Calculated properties

* thallium manganese chromium sulfide (Tl₂Mn₂CrS₆) (No. 12): r2SCAN resistivity–mean free path product along the worst axis 72.3 ×10⁻¹⁶ Ω m², degree of spin polarization of the current 100 %
* yttrium ruthenium germanide (Y₃Ru₂Ge₄) (No. 12): r2SCAN resistivity–mean free path product along the worst axis 44.0 ×10⁻¹⁶ Ω m²
* Y-Mn-Bi compound Y₆MnBi₂ (No. 189): r2SCAN+rVV10 resistivity–mean free path product along the worst axis 106 ×10⁻¹⁶ Ω m², degree of spin polarization of the current 35 %
* Ca-Cu-Al compound Ca₂Cu₃Al₉ (No. 15): r2SCAN resistivity–mean free path product along the worst axis 24.4 ×10⁻¹⁶ Ω m²
* calcium aluminum arsenide (CaAlAs) (No. 63): r2SCAN resistivity–mean free path product along the worst axis 468 ×10⁻¹⁶ Ω m²
* manganese iron germanide (MnFe₆Ge₆) (No. 71): r2SCAN resistivity–mean free path product along the worst axis 20.3 ×10⁻¹⁶ Ω m², degree of spin polarization of the current 38 %
* titanium vanadium phosphide (TiV₂P) (No. 63): r2SCAN resistivity–mean free path product along the worst axis 15.9 ×10⁻¹⁶ Ω m²
* Y-Au-Ga compound YAu₂Ga₄ (No. 62): r2SCAN resistivity–mean free path product along the worst axis 49.1 ×10⁻¹⁶ Ω m²
* Cr-Fe-Ir compound CrFe₂Ir (No. 119): r2SCAN resistivity–mean free path product along the worst axis 15.0 ×10⁻¹⁶ Ω m², degree of spin polarization of the current 22 %
* Ta-V-Ir compound Ta₅VIr₂ (No. 115): r2SCAN resistivity–mean free path product along the worst axis 18.3 ×10⁻¹⁶ Ω m²
* Cr-Rh-Sn compound Cr₅Rh₆Sn (No. 71): r2SCAN resistivity–mean free path product along the worst axis 18.0 ×10⁻¹⁶ Ω m²
* Nb-Ru-Al compound Nb₂Ru₃Al (No. 65): r2SCAN resistivity–mean free path product along the worst axis 49.2 ×10⁻¹⁶ Ω m²